At the r2SCAN+U level, triclinic cobalt(II) metavanadate (100) (terminated by 2 O, with O, 2 V and 2 O beneath, from the bulk band edges) shows a conduction band minimum below the vacuum level of 6.35 eV.
According to DFT-r2SCAN, the (110) surface of Ag2Al2SeS3 in C2 (ending in S over Al, from the bulk band edges) has a conduction band minimum below the vacuum level of 4.04 eV.
According to DFT-HSE06, Cu$_2$CdSiTeSe$_3$ (11$\bar{1}$) in #8 (terminated by half a layer of Cd, with Se beneath, from the bulk band edges) has a conduction band minimum below the vacuum level of 4.16 eV.
According to DFT-r2SCAN, ordered Ba$_{0.75}$Sr$_{0.25}$O (010) in #65 (BaSrO$_2$-terminated, with Ba$_2$O$_2$ beneath, from the bulk band edges) has a conduction band minimum below the vacuum level of 1.02 eV.
At the DFT-r2SCAN level, the (110) surface of titanium orthosilicate (TiSiO$_4$) in #216 (O-terminated, with TiSiO$_2$ beneath, from the bulk band edges) shows a conduction band minimum below the vacuum level of 4.74 eV.
According to DFT-r2SCAN, Al$_4$B$_6$O$_{15}$ (11$\bar{2}$0) in #146 (O-terminated, with Al beneath, from the bulk band edges) has a conduction band minimum below the vacuum level of 1.64 eV.
According to DFT-r2SCAN, La$_2$MgRuO$_6$ (10$\bar{1}$1) in #148 (Mg-terminated, with O beneath, from the bulk band edges) has a conduction band minimum below the vacuum level of 1.61 eV.
At the r2SCAN+rVV10 level, Sr$_2$AlGeP (001) in #11 (Sr-terminated, with Ge beneath, from the bulk band edges) shows a conduction band minimum below the vacuum level of 1.68 eV.